Simulation summary

| Formula | Symmetry | Case | Theory | Remark | Result |
|---|---|---|---|---|---|
| Zr2AuGe2 | P4/mbm, No. 127 | (100) surface plane, film thickness 13.6 Å | r2SCAN | - | work function φ 3.55 eV |
| SnBiSbTe4 | - | neutral Te-on-Sb antisite in a sheet, 28-atom cell | LDA | doubtful | work function φ 4.86 eV |
| W3Se5Te | Cm, No. 8 | - | GFN1-xTB (tight binding) | doubtful: it relaxed to a cell whose proportions differ from the given one's by over 8% | V/N 18.8 Å³ per atom |
| ZrSn3S4Se4 | C2/m, No. 12 | - | r2SCAN | - | lattice constant a 13.08 Å; lattice parameter b 7.508 Å; c-axis length 7.693 Å |